Compound	Space group	System	Method	Remark	Result
3R-InSe	-	Al_i defect	DD-RSH-CAM	the guest may have taken a host atom's site	distance from the Al atom to its nearest neighbour, Se (charge +1) 2.41 Å
zinc-blende ZnSe	F-43m	interstitial Al	DFT-HSE06	this charge state isn't settled	distance from the Al atom to its nearest neighbour, Se (charge +3) 2.39 Å
cadmoselite (CdSe)	-	Al_i defect	DFT-HSE06	the guest may have taken a host atom's site; this charge state isn't settled	distance from the Al atom to its nearest neighbour, Se (charge +3) 2.39 Å; distance from the Al atom to its nearest neighbour, Se (charge +1) 2.42 Å
cristobalite-like GeSe2	I-42d, #122	Al_i defect	r²SCAN+rVV10	this charge state isn't settled	distance from the Al atom to its nearest neighbour, Se (charge +3) 2.46 Å; distance from the Al atom to its nearest neighbour, Se (charge +2) 2.40 Å; distance from the Al atom to its nearest neighbour, Se (charge 0) 2.39 Å; distance from the Al atom to its nearest neighbour, Se (charge -1) 2.29 Å; distance from the Al atom to its nearest neighbour, Se (charge -2) 2.32 Å; distance from the Al atom to its nearest neighbour, Se (charge -3) 2.31 Å
interstitial Al inside the layer in free-standing monolayer 2H-WSe2	-	-	DFT-HSE06	the same atoms are lower as another defect; such sites, shapes and spins missed their lab check	distance from the Al atom to its nearest neighbour, Se (charge -1) 2.29 Å; Bader charge of the Al atom (charge -1) 2.08 e
As2Se3	C2/m, #12	Al_i defect	DD-RSH-CAM	this charge state isn't settled	distance from the Al atom to its nearest neighbour, Se (charge +3) 2.54 Å; distance from the Al atom to its nearest neighbour, Se (charge +1) 2.38 Å